First-principles data

HSE gives Ta2NbWRu2 (Cmmm) a DOS near EF (about ±0.2 eV) of 0.412 states/eV per atom.
HISS gives a Co5FeMn6(001) slab (Immm, orthorhombic) (11.9 Å thick layer) a DOS near EF (about ±0.2 eV) of 0.246 states/eV per atom, a spin polarization near the Fermi level of -15.61 % and a largest local spin magnetic moment μ_spin of 4.011 μ_B.
vdW-DF-C09 gives V3Ti (P4/nmm, tetragonal) a DOS near EF (about ±0.2 eV) of 1.741 states/eV per atom.
GGA-PBEsol predicts that a NbHf2Sc3N6(010) slab (C2/m, monoclinic) (14.1 Å thick layer) has a DOS near EF (about ±0.2 eV) of 0.405 states/eV per atom.
MS1 gives a ScSrP(100) slab (P4/nmm, tetragonal) (16.6 Å thick layer) a DOS near EF (about ±0.2 eV) of 0.758 states/eV per atom.
LDA gives In7Mg2 (P-31m, trigonal) (remark: doubtful) a DOS near EF (about ±0.2 eV) of 0.334 states/eV per atom.
GGA-PBEsol gives an AlTaTi(10-10) slab (P63/mmc, hexagonal) (15.8 Å thick layer) a DOS near EF (about ±0.2 eV) of 0.672 states/eV per atom.
PBEsol+SOC gives a film, in (100) orientation, of SnTe5 (approximately 11 Å thick) (remark: doubtful) a DOS near EF (about ±0.2 eV) of 0.532 states/eV per atom.